Within PET-MAD-S 1.6+D3(BJ) (machine-learned potential), Mo$_{2}$WS$_{6}$ (Cm) (-1.5% isotropic strain within the (001) plane) is found to have a strain energy per atom of 7.417 meV/atom and a mean biaxial stress (tension positive) of -4.501 GPa. Within MACE-MPA-0+D3(BJ) (machine-learned potential), Mo2S3Se (P3m1) (+3% uniaxial strain along [1-100]) is found to have a strain energy per atom of 12.45 meV/atom and a uniaxial stress σ (positive in tension) of 7.063 GPa. Within PBEsol, Ga$_{3}$In$_{4}$P$_{6}$As (Cm) ([010], [100] shear strain component = +1.12%) is found to have a strain energy per atom of 0.443 meV/atom and a stress in shear of 0.541 GPa. Within MACE-MPA-0 (machine-learned potential), Co$_{7}$Mo$_{3}$Nb$_{2}$W (R3m) (+1.5% isotropic strain within the (11$\bar{2}$0) plane) is found to have a strain energy per atom of 6.640 meV/atom and a mean biaxial stress (tension positive) of 5.269 GPa.